First-principles data

When Si–C bond cleavage in the SiC or SiCO cluster model Si(OH)3-CH2Si(OH)3 by HF2⁻ in aqueous solution (3 additional explicit water molecules, 1 M etchant, associative mechanism) is calculated with PBE0-D3(BJ)/SMD//B3LYP-D4 (remark: this method missed its lab check; the change with temperature is unreliable), the log₁₀(k_TST/s⁻¹) per bond (80 °C, [etchant] = 1 M) is -8.8.

When H2SO4-assisted hydrolysis of the Si–O bond in the SiO2 cluster model Si(OSiH3)3-OH in aqueous solution (3 additional explicit water molecules, 1 M preassociated etchant, associative pathway) is calculated with r2SCAN-D4/SMD//B3LYP-D4 (remark: this method missed its lab check; the change with temperature is unreliable), the decadic logarithm of the Eyring–Polanyi rate per bond in s⁻¹ at 80 °C with the pre-formed etchant complex at 1 mol dm⁻³ is 0.1 and the decadic logarithm of the Eyring–Polanyi rate per bond in s⁻¹ at 160 °C with the pre-formed etchant complex at 1 mol dm⁻³ is 0.7.

We ran LC-ωPBE-D3(BJ)/SMD//B3LYP-D4 on H2O2/HF-mediated oxidation of the Ge-Ge bond of Ge(OH)3-GeH3 (cluster model for Ge) in water (stepwise oxidation by 1 molar preassociated etchant with 3 added explicit waters) (remark: this method missed its lab check; the change with temperature is unreliable; B3LYP-D4 and ωB97M-V disagree, so the saddle may be misplaced; ωB97M-V's barriers for Ge and SiGe are far above those from measured etch rates) and found that its decadic logarithm of the Eyring–Polanyi rate per bond in s⁻¹ at 80 °C with the pre-formed etchant complex at 1 mol dm⁻³ is -13.3.

When the aqueous cleavage of the Si-O bond of SiF3-OAl(OH)3⁻ (a cluster model of a silicate of Al) by F⁻ (3 additional explicit water molecules, 1 M etchant, associative mechanism) is calculated with r2SCAN-D4/SMD//B3LYP-D4 (remark: this method missed its lab check; the change with temperature is unreliable; continuum solvation is poor at so high a charge; the metal has fewer neighbors than in many solids, so may react far more easily than its film; the metal may hold too few waters; forms with a further bridge, which can be much lower, were left out), the log₁₀(k_TST/s⁻¹) per bond (80 °C, [etchant] = 1 M) is 5.7.

We ran ωB97M-V/C-PCM//B3LYP-D4 on HF-induced splitting of Sc(OH)2(H2O)-OSc(OH)2(H2O) (Sc2O3 model cluster) at its Sc–O bond under aqueous conditions (with 3 extra explicit water molecules and 1 M etchant, route where the new group first attaches to the metal) (remark: this method missed its lab check; the change with temperature is unreliable; the metal has fewer neighbors than in many solids, so may react far more easily than its film; the metal may hold too few waters; ωB97M-V's barriers on metals are below measured ones; forms with a further bridge, which can be much lower, were left out) and found that its log₁₀(k_TST/s⁻¹) per bond (80 °C, [etchant] = 1 M) is 7.0.

We ran r2SCAN-D4/SMD//B3LYP-D4 on the aqueous cleavage of the Ta-O bond of TaO(OH)2-OTaO(OH)2 (a cluster model of Ta2O5) by F⁻ (6 further explicit waters, etchant at 1 mol/L, a path on which the metal first binds the new group) (remark: this method missed its lab check; the change with temperature is unreliable; the metal has fewer neighbors than in many solids, so may react far more easily than its film; the metal may hold too few waters; ωB97M-V's barriers on metals are below measured ones; forms with a further bridge, which can be much lower, were left out) and found that its log₁₀(k_TST/s⁻¹) per bond (80 °C, [etchant] = 1 M) is 5.3.

When the aqueous cleavage of the Si-Si bond of Si(SiH3)(OH)2-SiH3 (a cluster model of silicon) by HF (4 further explicit waters, etchant at 1 mol/L, associative path) is calculated with ωB97M-V/C-PCM//B3LYP-D4 (remark: this method missed its lab check; the change with temperature is unreliable), the log₁₀(k_TST/s⁻¹) per bond (80 °C, [etchant] = 1 M) is -0.4.

When In-O bond breaking by HF(aq) plus H3O⁺(aq) in In2O3 modeled as an InCl2(H2O)-OIn(OH)2(H2O) cluster (3 additional explicit water molecules, 1 M preassociated etchant, incoming ligand binds to the metal first) is calculated with ωB97M-V/C-PCM//B3LYP-D4 (remark: this method missed its lab check; the change with temperature is unreliable; the metal has fewer neighbors than in many solids, so may react far more easily than its film; the metal may hold too few waters; ωB97M-V's barriers on metals are below measured ones; forms with a further bridge, which can be much lower, were left out), the decadic logarithm of the Eyring–Polanyi rate per bond in s⁻¹ at 80 °C with the pre-formed etchant complex at 1 mol dm⁻³ is 5.3.

When H3PO4-induced splitting of Sn(OH)3-OSn(OH)3 (SnO2 model cluster) at its Sn–O bond under aqueous conditions (with 4 extra explicit water molecules and 1 M etchant, route where the new group first attaches to the metal) is calculated with ωB97M-V/C-PCM//B3LYP-D4 (remark: this method missed its lab check; the change with temperature is unreliable; rough, as its top isn't a saddle; the metal has fewer neighbors than in many solids, so may react far more easily than its film; the metal may hold too few waters; ωB97M-V's barriers on metals are below measured ones; forms with a further bridge, which can be much lower, were left out), the log₁₀(k_TST/s⁻¹) per bond (80 °C, [etchant] = 1 M) is 4.8 and the log₁₀(k_TST/s⁻¹) per bond (160 °C, [etchant] = 1 M) is 6.4.

We ran ωB97M-V/C-PCM//B3LYP-D4 on the aqueous cleavage of the Si-C bond of Si(OH)2F-CH3 (a cluster model of a low-k organosilicate) by OH⁻ with N(CH3)4⁺ (3 further explicit waters, etchant at 1 mol/L, its parts already together, associative path) (remark: this method missed its lab check; the change with temperature is unreliable; B3LYP-D4 and ωB97M-V disagree, so the saddle may be misplaced) and found that its decadic logarithm of the Eyring–Polanyi rate per bond in s⁻¹ at 80 °C with the pre-formed etchant complex at 1 mol dm⁻³ is -5.8.

We ran ωB97M-V/C-PCM//B3LYP-D4 on HCl-induced splitting of Cd(OH)(H2O)2-TeH (CdTe model cluster) at its Cd–Te bond under aqueous conditions (3 additional explicit water molecules, 1 M preassociated etchant, incoming ligand binds to the metal first) (remark: this method missed its lab check; the change with temperature is unreliable; the metal has fewer neighbors than in many solids, so may react far more easily than its film; the metal may hold too few waters; ωB97M-V's barriers on metals are below measured ones) and found that its decadic logarithm of the Eyring–Polanyi rate per bond in s⁻¹ at 80 °C with the pre-formed etchant complex at 1 mol dm⁻³ is 3.7.

When cleavage of the Si–Sb bond between SiH2(OH) and SbH2 by NH2O⁻ (aq), cluster model of antimony-doped Si (3 additional explicit water molecules, 1 M etchant, associative mechanism) is calculated with ωB97M-V/C-PCM//B3LYP-D4 (remark: this method missed its lab check; the change with temperature is unreliable), the log₁₀(k_TST/s⁻¹) per bond (80 °C, [etchant] = 1 M) is 7.0.